Calculated properties

Calculations on a (100)-oriented surface of Zn2In3 (P4/mbm) (10.8 Å film) with LDA yield a WF of 4.17 eV.